pristine C54 TiSi2(001), surface Ti atom (bonded to 8 Si, and to F of the adsorbate; level with the adsorbate-free surface's top heavy atom) beside intact adsorbed HF, surface coverage 0.64 nm⁻² / PBEsol ΔSCF on r2SCAN+rVV10 geometries (remark: its lab check passed, but had no case like this; the thin slab distorts; the surface is metastable, as it has a lower form; its calibration, in a metal, may not carry over) / Ti 2p3/2 core-electron binding energy (CEBE) from EF on a scale anchored to one measured line: 453.96 eV